[DFT-r2SCAN] Fe2AlSi3 (P4/nmm), (001) surface (remark: on (001), nearest to Al and Si): energy of H2's fragments side by side in r2SCAN = -1.39 eV
[DFT-r2SCAN] epsilon-Ti2N (P42/mnm), (110) surface (remark: on (110), nearest to Ti): energy of H2's fragments side by side in r2SCAN = -2.33 eV
[DFT-r2SCAN] intermetallic RuPtAl2 (111) (P4/mmm, #123) (remark: on (111), nearest to Ru): energy of H2's fragments side by side in r2SCAN = -1.39 eV
[DFT-r2SCAN] Mg2Ni2Si (Immm), (100) surface: energy of H2's fragments side by side in r2SCAN = -1.73 eV
[DFT-r2SCAN] intermetallic Pd2CuAg7 (21-1) (Pm, #6) (remark: on the first side of (21−1), nearest to Cu and Pd): energy of H2's fragments side by side in r2SCAN = -0.45 eV
[DFT-r2SCAN] TaSi2 (tantalum silicide) (I4/mmm, #139), (101) slab (remark: on (101), nearest to Si and Ta): energy of H2's fragments side by side in r2SCAN = -0.98 eV